DFT results

formula & symmetry & case & method & average isomer shift relative to InSb [mm/s] \\
\hline
Ca2Rh3PdSb4 & P-4m2 & 121Sb Mössbauer spectrum & r2SCAN & 1.60 \\
SmGaSb2 & C2221 & 121Sb Mössbauer spectrum & r²SCAN+rVV10 & -0.15 \\
tetragonal PrCuSb$_{2}$ & P4/nmm, no. 129 & Mössbauer signal from 121Sb nuclei & r2SCAN & 0.16 \\
tetragonal Ca$_{2}$RhIr$_{3}$Sb$_{4}$ & P$\bar{4}$m2, no. 115 & Mössbauer signal from 121Sb nuclei & r2SCAN & 2.23 \\
tetragonal La$_{2}$Rh$_{3}$AuSb$_{4}$ & P$\bar{4}$m2, no. 115 & Mössbauer signal from 121Sb nuclei & r2SCAN & 1.57 \\
Sb2SeSI2 & Pm & 121Sb Mössbauer spectrum & r²SCAN+rVV10 & -6.30 \\
Ba11Sb10 & Immm & 121Sb Mössbauer spectrum & r²SCAN+rVV10 & 0.40 \\
ScTaIr2Sb2 & Pmn21 & 121Sb Mössbauer spectrum & r2SCAN & 2.73 \\
Cd3Tl2Sb3 & C2/m & 121Sb Mössbauer spectrum & r²SCAN+rVV10 & -0.16 \\
Co3RuSb8 & P2/m & 121Sb Mössbauer spectrum & r2SCAN & -0.29 \\
hexagonal La$_{9}$Sb$_{16}$Br$_{3}$ & P6$_{3}$/m, no. 176 & Mössbauer signal from 121Sb nuclei & r²SCAN+rVV10 & -0.65 \\
cubic Nd$_{3}$Sb$_{5}$O$_{12}$ & I$\bar{4}$3m, no. 217 & Mössbauer signal from 121Sb nuclei & r2SCAN & -2.89 \\
monoclinic YSc$_{5}$Sb$_{6}$ & C2/m, no. 12 & Mössbauer signal from 121Sb nuclei & r²SCAN+rVV10 & 1.32 \\
tetragonal Ba$_{2}$PtCu$_{3}$Sb$_{4}$ & P$\bar{4}$m2, no. 115 & Mössbauer signal from 121Sb nuclei & r2SCAN & 0.07 \\
orthorhombic LiSb$_{3}$O$_{4}$I$_{2}$ & Amm2, no. 38 & Mössbauer signal from 121Sb nuclei & r2SCAN & -7.04 \\
orthorhombic Sb$_{6}$O$_{13}$ & Imm2, no. 44 & Mössbauer signal from 121Sb nuclei & r2SCAN & 3.14 \\